Simulation summary

gaseous YPhCl2, name: dichloro(phenyl)yttrium; binary-encounter-Bethe (BEB) theory on G0W0 levels//ωB97X-D3(BJ) (remark: not checked against measurements); total cross section for ionization by electron impact at 70 eV: 25.3 Å²; total cross section for ionization by electron impact at 100 eV: 24.3 Å²; total cross section for ionization by electron impact at 200 eV: 18.8 Å²; total cross section for ionization by electron impact at 500 eV: 10.9 Å²; total cross section for ionization by electron impact at 1000 eV: 6.55 Å²
cubic BN in F-43m, cleavage on the (111) plane, cleaved between atomic layers 1.56 Å apart, one surface B-terminated and the other N-terminated; r²SCAN; bonds cut per unit area of the cleavage plane: 17.7 per nm²; longitudinal elastic constant normal to the plane: 1007 GPa
monoclinic HfO2 in P21/c, Sc on Hf's site next to interstitial H, in its lowest form at each charge; HSE06 (remark: the supercell may bias an open shell's anisotropy; not checked against measurements); change in defect formation energy at -1.5% volumetric strain under hydrostatic deformation, charge state +1, Fermi level at the VBM: 12 meV; change in defect formation energy at +1.5% volumetric strain under hydrostatic deformation, charge state +1, Fermi level at the VBM: -35 meV; E_form(ε_biax = -2%) − E_form(ε_biax = 0), (001) plane, q = +1, E_F = E_V: 95 meV; E_form(ε_biax = +2%) − E_form(ε_biax = 0), (001) plane, q = +1, E_F = E_V: -145 meV; ΔE_f (q = +1, E_F = E_VBM) at -1% strain under uniaxial stress along [100]: 12 meV; ΔE_f (q = +1, E_F = E_VBM) at +1% strain under uniaxial stress along [100]: -22 meV
monoclinic ZrO2 in P21/c, Sn substitutional on Zr, charge -1, spin 1/2, about C1 symmetry, nucleus: Sn with 6 O at 2.07 to 2.37 Å, part of the defect and with the most spin; HSE06 (remark: this charge is never the stable one; the isotropic part lacks core polarization); a_iso(¹¹⁹Sn): -24900 MHz; ¹¹⁹Sn dipolar hyperfine coupling T (A∥ = a_iso + 2T): -65.7 MHz
amorphous InGaZnO4 with a surface OH density of 6.9 nm⁻², reaction O-H* + W(NtBu)2(NMe2)2 → O-W(NtBu)2(NMe2)* + HNMe2 (first ligand exchange), 1.16 nm² supercell; HSE06-D3(BJ)//r2SCAN+rVV10 (remark: r2SCAN+rVV10 missed its lab check on barriers; crowded by its periodic images; one patch of a glass that a learned potential made); reaction barrier with respect to the adsorbed initial state: 0.17 eV; transition state energy E_TS referenced to the non-interacting reactants: -1.31 eV; activation barrier for the reverse reaction, starting from the adsorbed products: 0.69 eV
Cl_O in amorphous In-Ga-Zn-O (In:Ga:Zn = 5:1:6), E_F − E_CBM = 0, vs. ½Cl2 and ½O2; HISS (remark: a learned potential made the glass; not checked against measurements; the sites that gave a value needn't be typical; some sites trap no further electrons; some of its traps are shallow in r2SCAN, and may ionise in a larger cell); formation energy standard deviation among defect sites, charge -1: 0.43 eV
Si on C's site near the interface of SiO2 on the polar faces of 4H-SiC (model 3), 6.4 Å into the 4H-SiC from interface 1, the Si face, (0001), of 4H-SiC against SiO2, at a site bonded to 4 Si; HISS (remark: one site in one model; one charge is only metastable; the same calculation in HSE06 missed its lab check); position of the +2/+1 charge transition level relative to the valence-band maximum of 4H-SiC: -0.15 eV
aqueous half-reaction [Ce(C5H7O2)(H2O)6]³⁺ + H2O + e⁻ ⇌ [Ce(C5H7O2)(H2O)7]²⁺, ligand, in any protonation state: acetylacetonate; PBE0-D3(BJ)/SMD//B3LYP-D4 with no outer waters and a literature proton hydration energy (remark: the same calculation in ωB97M-V/SMD missed its lab check; the method's mean absolute error on like measurements is 0.38 V); standard half-cell reduction potential versus SHE: 1.88 V
V_As near the interface of coherently strained In0.5Ga0.5As on InP(001), 6.6 Å into the In0.5Ga0.5As from interface 1, at a site bonded to 2 Ga + 2 In, Fermi level at the VBM of In0.5Ga0.5As, against grey As; HSE06 (remark: one site in one model; the defect moves or rebonds away from this site; not converged with the cell's size; not checked against measurements); formation energy, charge state -3: 5.72 eV
N2O adsorbed on GaN(0001), with NH2 on three in four of the top Ga atoms and NH3 on the rest, coverage 0.95 per nm², intact; r2SCAN+rVV10 (remark: the slab has an unscreened polarization field); closest nonbonded contact between adsorbate N and surface H: 2.70 Å; maximum adsorption-induced N–N bond length change: -0.001 Å; largest change in d(N–O) from the free to the adsorbed molecule: 0.000 Å
the first transition state in the aqueous cleavage of the Ge-O bond of Ge(OH)F2-OSiH3 (a cluster model of SiGe's oxide) by H3PO4, 3 further explicit waters, etchant at 1 mol/L, associative path; at this point: Ge-O forms and H transfer; ωB97M-V/SMD//B3LYP-D4; Ge(central)–O(leaving) Wiberg index: 0.76; IAO partial charge of the central Ge: 1.85 e; partial charge on the leaving oxygen from intrinsic atomic orbital analysis: -0.97 e; Wiberg bond order (WBO) of the forming germanium–oxygen bond: 0.25
the second transition state in the aqueous cleavage of the Si-H bond of Si(SiH3)3-H (a cluster model of silicon) by HF, 6 further explicit waters, etchant at 1 mol/L, associative path; at this point: Si-H breaks and H transfer; B3LYP-D4/C-PCM; length of the Si–H bond to the leaving group: 1.933 Å; modulus of the imaginary frequency ω_i: 1120 1/cm
hexagonal NbSi2 in P6222, Ge substitutional on Si; RPBE on r2SCAN geometries (remark: not checked against measurements); solution energy of Ge relative to bulk Ge and bulk Si: 0.44 eV
second intermediate in the aqueous oxidation of the Si-Si bond of Si(SiH3)F2-SiH3 (a cluster model of silicon) by HO2⁻, no further explicit waters, etchant at 1 mol/L, multistep oxidation; at this point: with the bond whole; ωB97M-V/SMD//B3LYP-D4; Wiberg index of the scissile Si–Si bond to the leaving group: 0.76; IAO partial charge of the central Si: 1.00 e; partial charge on the leaving silicon from intrinsic atomic orbital analysis: 0.64 e
H interstitial in amorphous In-Nb-O (In:Nb = 5:1), mean of the values at the individual sites; HISS (remark: a learned potential made the glass; not checked against measurements; single trapped electrons weren't searched, and may be lower in hybrids; some of its traps are shallow in r2SCAN, and may ionise in a larger cell); charge-state transition level (+1/-1) under the CBM: -0.20 eV; trap depth below E_C of the (+1/-1) level, after any downhill migration hop in each charge state: -0.16 eV
the aqueous cleavage of the In-As bond of In(OH)2(H2O)-AsH2 (a cluster model of InAs) by water, no further explicit waters, etchant at 1 mol/L, hydrolysis; DLPNO-CCSD(T)/CBS//B3LYP-D4 plus ωB97M-V/SMD solvation (remark: this method missed its lab check; the change with temperature is unreliable; the metal has fewer neighbors than in many solids, so may react far more easily than its film; the metal may hold too few waters; ωB97M-V's barriers on metals are below measured ones); log10 of the per-bond transition state theory rate in s⁻¹ at 80 °C in pure H2O: -6.5; log10 of the per-bond transition state theory rate in s⁻¹ at 160 °C in pure H2O: -3.9